Computed values

## HfOF2 in the amorphous phase, reaction Hf(acac)3* + F* → Hf vacancy + HfF(acac)3(g) at a top Hf atom (originally bonded to 6 F), surface unit cell of 1.39 nm²
HSE06-D3(BJ)//r2SCAN+rVV10 results
remark: not checked against measurements; a state may be metastable; crowded by its periodic images; one site of one small amorphous model
energy change on desorption of the etch product: 3.52 eV

## β-ZrF4(100) plus one ZrF4 formula unit, reaction Zr(CF3COO)3* + F* → ZrF(CF3COO)3(g) at the added Zr atom (originally bonded to 6 F), surface unit cell of 1.54 nm²
ωB97M-V//r2SCAN+rVV10 results
remark: not checked against measurements
energy change on desorption of the etch product: 3.75 eV

## NiF2 surface with (110) orientation, reaction Ni(HCOO)* + F* → Ni vacancy + NiF(HCOO)(g) at a top Ni atom (originally bonded to 5 F), surface unit cell of 1.20 nm²
RPBE//r2SCAN+rVV10 results
remark: not checked against measurements
energy change on desorption of the etch product: 2.88 eV

## HfF4(100), reaction Hf(N2H4)* + 4 F* → Hf vacancy + HfF4(N2H4)(g) at a top Hf atom (originally bonded to 6 F), 1.52 nm² cell
ωB97M-V//r2SCAN+rVV10 results
remark: not checked against measurements
energy change on desorption of the etch product: 4.63 eV

## CdF2 surface with (111) orientation, reaction CdCl2* → Cd vacancy + CdCl2(g) at a top Cd atom (originally bonded to 7 F), surface unit cell of 1.50 nm²
ωB97M-V//r2SCAN+rVV10 results
remark: not checked against measurements
energy change on desorption of the etch product: 4.47 eV

## six-coordinate site of α-AlF3(01-12), reaction Al(NH3)* + 3 F* → Al vacancy + AlF3(NH3)(g) at a top Al atom (originally bonded to 6 F), surface unit cell of 1.92 nm²
rev-vdW-DF2//r2SCAN+rVV10 results
remark: not checked against measurements; a state may be metastable
energy change on desorption of the etch product: 4.83 eV

## 5-fold site on the GaF3(01-12) surface, reaction Ga(THF)* + 3 F* → Ga vacancy + GaF3(THF)(g) at a top Ga atom (originally bonded to 5 F), surface unit cell of 2.01 nm²
rev-vdW-DF2//r2SCAN+rVV10 results
remark: not checked against measurements
energy change on desorption of the etch product: 4.07 eV

## CuCl(110), reaction Cu(acac)* → Cu vacancy + Cu(acac)(g) at a top Cu atom (originally bonded to 3 Cl), 1.60 nm² cell
ωB97M-V//r2SCAN+rVV10 results
remark: not checked against measurements; the whole slab distorted, so it may not be the real surface
energy change on desorption of the etch product: 2.26 eV